Simulation summary

At the optB88-vdW//rev-vdW-DF2 level, CCCHCHCC/Mo(321) (remark: the same calculation in rev-vdW-DF2 missed its lab check) shows a formation energy w.r.t. CH4(g) + H2(g) of 5.20 eV. According to DD-PBE0, interstitial Cl in non-crystalline InGaZnO4 (position occupied in the -1 charge state by chloride, with bond distances of 2.35 Å (Ga–Cl) and 2.54 Å (Zn–Cl), ε_F at the CBM, Cl chemical potential taken from ½Cl2) (remark: a learned potential made the glass; not checked against measurements; one site in one model) has a ΔE_f (charge -1) of -1.02 eV. According to r²SCAN+rVV10//rev-vdW-DF2, CH3CH(C)NC(CH3)N adsorbed on Co(0001) (remark: the same calculation in rev-vdW-DF2 missed its lab check) has a ΔE_form with CH4, NH3 and H2 gases as the energy reference of 6.10 eV. According to DD-PBE0, N-doped amorphous In-Ga-O (one N_O, In:Ga = 2:1) (O site whose first shell was In at 2.08, 2.14, 2.15 and 2.40 Å, electron chemical potential at the CBM, atomic chemical potentials set by ½N2 and ½O2) (remark: a learned potential made the glass; not checked against measurements, and a related check on crystals missed; a single hole may be bound too weakly; one site in one model) has a ΔE_f (charge 0) of 4.77 eV. At the r²SCAN+rVV10//rev-vdW-DF2 level, C2H5* on Co/Si-terminated CoSi(100) with Si* preadsorbed at 15.4 nm⁻² (supercell area of 1.17 nm²) (remark: the same calculation in rev-vdW-DF2 missed its lab check on clean surfaces; the surface itself rearranges; the layer rearranges into a higher form than its reference, and a lower one may exist; the slab's lower magnetic state isn't used) shows a formation energy w.r.t. CH4(g) + H2(g) of 0.39 eV and an adsorption energy relative to that on the clean surface (positive = destabilized) of -0.36 eV. At the optB88-vdW//rev-vdW-DF2 level, MoCl on Si-terminated Mo3Si(110) (remark: the same calculation in rev-vdW-DF2 missed its lab check) shows a ΔE_f (vs. Mo(s), HCl(g), H2(g)) of -0.86 eV. According to rev-vdW-DF2, CHCHCHCHCHO/Ni(111) (remark: this method missed its lab check) has a ΔE_form with CH4, H2O and H2 gases as the energy reference of 4.95 eV. According to RPBE//rev-vdW-DF2, CF3CO/Rh(211) (remark: the same calculation in rev-vdW-DF2 missed its lab check) has a formation energy ΔE_f with respect to gaseous H2O, CH4, HF and H2 of 4.90 eV. According to DD-PBE0, interstitial Cl in amorphous Ga-Zn oxide (Ga:Zn = 1:2) (at a site where it rests at charge -1 as a chloride ion, with Cl bonded to Zn at 2.27 Å, Fermi level at the conduction band minimum, against ½Cl2) (remark: a learned potential made the glass; not checked against measurements; one site in one model) has a ΔE_f (charge -1) of -2.38 eV. At the rev-vdW-DF2 level, cyclo[C(CH3)(SiI2)CHCHCHCH] adsorbed on Si-terminated PtSi(011) (axes b < a < c) (remark: this method missed its lab check) shows a formation energy ΔE_f with respect to gaseous CH4, SiH4, HI and H2 of 2.36 eV. At the RPBE//rev-vdW-DF2 level, adsorbed CH3CCC on Co/Si-terminated CoSi2(110) (remark: the same calculation in rev-vdW-DF2 missed its lab check) shows a formation energy w.r.t. CH4(g) + H2(g) of 6.08 eV. At the optB88-vdW//rev-vdW-DF2 level, SiHI2 adsorbed on tetragonal MoSi2(110) with mixed Mo/Si termination (remark: the same calculation in rev-vdW-DF2 missed its lab check; some starts fell apart, so it may be short-lived) shows a ΔE_form with HI, SiH4 and H2 gases as the energy reference of -3.89 eV. At the optB88-vdW//rev-vdW-DF2 level, CFO/Ru(0001) (remark: the same calculation in rev-vdW-DF2 missed its lab check; some starts fell apart, so it may be short-lived) shows a formation energy ΔE_f with respect to gaseous H2O, CH4, HF and H2 of 1.30 eV. At the r²SCAN+rVV10//rev-vdW-DF2 level, SiCl2OC(CH3)(CHC(CH3)(O)) on the Si-terminated NiSi2(111) surface (remark: the same calculation in rev-vdW-DF2 missed its lab check) shows a formation energy, gas references CH4, H2O, SiH4, HCl and H2 of 1.49 eV. At the DD-PBE0 level, interstitial F in amorphous Ga2O3 (at a site where it rests at charge -1 as a fluoride ion, with F bonded to Ga at 1.97 Å, Ga at 2.26 Å, Ga at 2.32 Å, Fermi level at the conduction band minimum, against ½F2) (remark: a learned potential made the glass; not checked against measurements; one site in one model) shows a ΔE_f (charge -1) of -3.95 eV. At the r²SCAN+rVV10//rev-vdW-DF2 level, CH3O* on Al-terminated θ-CuAl2(001) (remark: the same calculation in rev-vdW-DF2 missed its lab check) shows a ΔE_form with CH4, H2O and H2 gases as the energy reference of -0.57 eV. At the HISS level, a peroxide defect (q = +2) formed by hole self-trapping in amorphous Ga-Zn oxide with Ga:Zn = 1:5 (on atoms within a few Å of an O site at the top of the valence band, originally bonded to Zn at 1.93 Å, Zn at 2.01 Å, Zn at 2.04 Å, Zn at 2.08 Å, Fermi level at the conduction band minimum, against the perfect film) (remark: a learned potential made the glass; not checked against measurements, and a related check on crystals missed; one site in one model) shows a ΔE_f (charge +2) of 4.97 eV. At the rev-vdW-DF2 level, Cp adsorbed on W(110) (remark: this method missed its lab check) shows a formation energy w.r.t. CH4(g) + H2(g) of 3.51 eV. According to DD-PBE0, F on O's site in amorphous In-Ga-Zn oxide (In:Ga:Zn = 4:1:1) (at an O site originally bonded to Ga at 1.85 Å, Ga at 1.87 Å, In at 2.13 Å, Fermi level at the conduction band minimum, against ½F2 and ½O2) (remark: a learned potential made the glass; not checked against measurements; one site in one model; includes a lasting rearrangement of the glass) has a ΔE_f (charge -1) of 2.28 eV. According to RPBE//rev-vdW-DF2, Ir(cyclo[CCHCHCHCH])(CH2CHCHCH2)/Ir(211) (remark: the same calculation in rev-vdW-DF2 missed its lab check) has a ΔE_f (vs. Ir(s), CH4(g), H2(g)) of 9.02 eV. At the optB88-vdW//rev-vdW-DF2 level, TaNBr2(ads) on nitrogen-terminated ε-TaN(10-11) (remark: the same calculation in rev-vdW-DF2 missed its lab check) shows a reaction energy to form it from solid tantalum and gaseous HBr, NH3 and H2 of -5.88 eV. According to r2SCAN, N on O's site in amorphous In-Ga oxide (In:Ga = 1:2) (at an O site originally bonded to Ga at 1.79 Å, Ga at 1.83 Å, Fermi level at the conduction band minimum, against ½N2 and ½O2) (remark: a learned potential made the glass; not checked against measurements, and a related check on crystals missed; a single hole may be bound too weakly; one site in one model) has a ΔE_f (charge 0) of 4.51 eV. According to HSE06, Cl on O's site in amorphous In-Ga-Zn oxide (In:Ga:Zn = 10:1:1) (at an O site originally bonded to Ga at 1.84 Å, In at 2.04 Å, In at 2.14 Å, Fermi level at the conduction band minimum, against ½Cl2 and ½O2) (remark: a learned potential made the glass; not checked against measurements; one site in one model; includes a lasting rearrangement of the glass) has a ΔE_f (charge +1) of 1.39 eV. According to RPBE//rev-vdW-DF2, SiH3SiH2 adsorbed on Si-terminated C49-TiSi2(021) (axes a < c < b) (remark: the same calculation in rev-vdW-DF2 missed its lab check) has a formation energy w.r.t. SiH4(g) + H2(g) of -0.12 eV. At the RPBE//rev-vdW-DF2 level, Ti(CH2)(CH3)Cp2 adsorbed on Al-terminated Al3Ti(110) (remark: the same calculation in rev-vdW-DF2 missed its lab check) shows a ΔE_f (vs. Ti(s), CH4(g), H2(g)) of 13.95 eV. At the rev-vdW-DF2 level, CH3NH adsorbed on Si-terminated ZrSi2(021) (axes c < a < b) (remark: this method missed its lab check) shows a ΔE_form with CH4, NH3 and H2 gases as the energy reference of -0.59 eV. According to RPBE, a surface vacancy in fcc Cu(210) (ideal bulk termination) (remark: not checked against measurements; this ideal face wouldn't be stable in equilibrium) has a formation energy referenced to the bulk of 0.03 eV. According to r2SCAN, F-doped amorphous In-Ga-O (one F_O, In:Ga = 1:1) (relative to half a molecule each of F2 and O2, electron chemical potential at the CBM, O site originally bonded to Ga at 1.85, 1.88 and 2.04 Å) (remark: a learned potential made the glass; not checked against measurements; one site in one model; includes a lasting rearrangement of the glass) has a ΔE_f (charge +1) of -0.92 eV. At the HSE06 level, a V_O centre in the near-interface region of Al2O3 on cation-terminated In0.5Ga0.5As(001) (0.0 Å into the amorphous Al2O3 from interface 2, the lower cation-terminated (001) face of In0.5Ga0.5As against Al2O3, at a site bonded to 1 Al + 1 Ga + 1 In, Fermi level at the VBM of In0.5Ga0.5As, against O2 molecules) (remark: one site in one model; a lower structure may be missing; not checked against measurements) shows a ΔE_f, charge state +2 of 1.14 eV. According to r²SCAN+rVV10//rev-vdW-DF2, adsorbed CH2CCHCC on Al/Ni-terminated NiAl(110) (remark: the same calculation in rev-vdW-DF2 missed its lab check) has a formation energy w.r.t. CH4(g) + H2(g) of 7.44 eV. At the HISS level, interstitial F in amorphous In-Zn oxide (In:Zn = 2:1) (at a site where it rests at charge -1 as a fluoride ion, with F bonded to In at 2.15 Å, In at 2.29 Å, Fermi level at the conduction band minimum, against ½F2) (remark: a learned potential made the glass; not checked against measurements; one site in one model) shows a ΔE_f (charge -1) of -3.93 eV. At the rev-vdW-DF2 level, Ta(C2H4)I4 on Al-terminated Al3Ta(110) (remark: this method missed its lab check) shows a reaction energy to form it from solid tantalum and gaseous CH4, HI and H2 of -3.20 eV.